Computed values

LiMn₂GaO₄ [I-42m] by DFT (PBEsol) (remark: not the ground state) => Voigt–Reuss–Hill shear modulus 28.14 GPa, E_Hill 77.35 GPa, C11 119.1 GPa, C12 87.31 GPa, C13 95.74 GPa, C33 135.9 GPa
Co2MnIn [Fm-3m] by PET-OMat-S (machine-learned potential) => Voigt–Reuss–Hill shear modulus 61.31 GPa, E_Hill 160.8 GPa, C11 186.6 GPa, C12 120.0 GPa, C44 92.14 GPa, Hill-averaged Poisson ratio 0.311
Al₃BN₂P₂ [P-4m2] by DFT (LDA) => Voigt–Reuss–Hill shear modulus 100.3 GPa, E_Hill 247.2 GPa, C11 312.1 GPa, C12 41.82 GPa, C13 113.8 GPa
CaHfIrAl [F-43m] by DFT (PBEsol) => Voigt–Reuss–Hill shear modulus 58.35 GPa, E_Hill 152.7 GPa, C11 200.0 GPa, C12 99.73 GPa, C44 64.57 GPa